DFT results

With r²SCAN+rVV10, we obtain for RbNa3Pd2C4 in P3m1 a G of 14 GPa and an E of 37 GPa.
Calculations on Hf2MoRe3 in Amm2 with r2SCAN yield a heat of formation of -0.38 eV atom⁻¹.
Calculations on CsLiHg2S3 in R3m with r²SCAN+rVV10 yield a heat of formation of -0.76 eV atom⁻¹.
Calculations on Chevrel-phase AgMo6S8 with r2SCAN yield a total magnetic moment per atom of 0.00 μB per atom.
With r2SCAN, we obtain for rock-salt YAs in Fm-3m a bulk modulus B of 82 GPa.
With r²SCAN+U, we obtain for MgFe4MoO8 in C2/m a calculated smallest valence-to-conduction band separation at the same k-point of 0.91 eV.
Calculations on CoFe5O8 in C2/m with HSE06 yield a calculated band gap of 0.80 eV.
With r²SCAN+rVV10, we obtain for BaSrI3 in Cm a heat of formation of -1.81 eV atom⁻¹.